Computed values

[r2SCAN] Mg2 N3 Ta1 (Cmc2_1): theoretical E_gap = 3.4 eV
[PET-OMat-S (machine-learned potential)] Au1 Pt1 Ti1 (P4/nmm): incompressibility = 168 GPa
[r2SCAN] Fe5 O8, film with its surfaces parallel to the (110) planes, approximately 10 Å thick: work function φ = 5.4 eV
[r2SCAN+D3(BJ)] Al1 Ca1 Si1 (I4_1md), (100) face, 12.6 Å thick film: work function φ = 3.7 eV
[r2SCAN-L] Ti6GaSi (P-6m2), neutral Ti vacancy (site 2 of 2), 24-atom cell, from the pure elements (remark: doubtful: it includes the strain energy of another functional's geometry): formation enthalpy = 1.6 eV
[LDA] Ca1 Rb2 S4 Zn2 (C2/m), point defect In_{Zn}, 1 out of 8 (remark: doubtful: the moment doesn't fit the electron count, so bands are partly filled on this k-mesh): total spin moment per cell = 0.742 Bohr magnetons, largest atomic spin magnetic moment = 0.320 Bohr magnetons
[r2SCAN] Al2 Ga2 Rh3 (R-3m): volume per atom = 15 Å³/atom
[HSE06+D3] Br2 Hg1 (P-3m1), 2D sheet, 3L: EA = 4.9 eV
[LDA] Ga1 In1 Se3 (Cc), neutral point defect Ga_{In}, 30 atoms per supercell: theoretical width of the largest electronic gap close to EF = 0.712 eV, theoretical energy gap between occupied and unoccupied states = 0.712 eV
[r2SCAN] Mn1 Pd6 Pt2 (C2/m) (remark: not the ground state): ρ = 13.38 g/cm3, avg. NN distance rNN = 2.733 Å, unit-cell parameter a = 11.67 Å, lattice parameter b = 3.908 Å, c lattice constant = 6.207 Å, angle β between the conventional lattice vectors a and c = 108.1 deg
[r2SCAN-L] Al12 Nb2 Ti1 W1 (Cmm2): DOS within ~0.4 eV of EF = 0.207 states/eV per atom
[SevenNet-0 (machine-learned potential)] Cu1 Ga1 Hg2 S1 Te3 (Cm): volume per atom = 30 Å³/atom
[PBEsol] NdScO3 (Pnma), (001) surface, 11.1 Å film: avg. NN distance rNN = 2.097 Å, vertical distance between the film's topmost and bottommost nuclei = 9.889 Å, shortest interatomic distance = 1.965 Å
[LDA] Al1 As7 Ga6 (C2), neutral point defect F_{i}, 56-atom cell, μi = μi(pure element) (remark: doubtful: it includes the strain energy of another functional's geometry): formation enthalpy = -2.7 eV
[PBEsol] Co1 V11 (Immm), (001) face, 12.3 Å thick film: work function φ = 4.8 eV
[PBEsol] Ca9 In3 N2 (P-3m1), neutral point defect V_{In} (site 2 of 2), 28 atoms per supercell (remark: doubtful: the average over energy may be far from the value at the Fermi level itself, and can even change the other way): DOS within ~0.4 eV of EF = 0.682 states/eV per atom
[LDA] Ca1 Ga2 N4 Si1 (I-42m), neutral point defect N_{i}, 32 atoms per supercell: total spin moment per cell = 1 Bohr magnetons, largest atomic spin magnetic moment = 0.568 Bohr magnetons
[r2SCAN] Mo4 Nb3 W4 (C2/m): DOS within ~0.4 eV of EF = 0.456 states/eV per atom
[HSEsol] B4 Zr3 (Immm): theoretical E_gap = 0.0 eV
[HISS] Hf3Zr2MnGaSb2 (Amm2): DOS within ~0.4 eV of EF = 0.341 states/eV per atom, spin polarisation of the electronic states near the Fermi level = -10.76 %, largest atomic spin magnetic moment = 4.570 Bohr magnetons
[r2SCAN+rVV10] B3 Co6 Ge1 Hf3 Si2 (Fmm2): DOS within ~0.4 eV of EF = 0.432 states/eV per atom, mixing enthalpy with respect to I4mm HfCo2BSi and I4mm HfCo2BGe = 2.835 meV per atom
[SevenNet-0 (machine-learned potential)] Ag1 Al3 Cu1 (I4mm): ΔHf = -0.1 eV per atom
[rev-vdW-DF2] Al2 Ga1 S3 (C2/m): theoretical E_gap = 1.7 eV
[PBEsol] In1 Ir2 Ti1 (P4/mmm), (110) face, 4.2 Å thick film: theoretical E_gap = 0.0 eV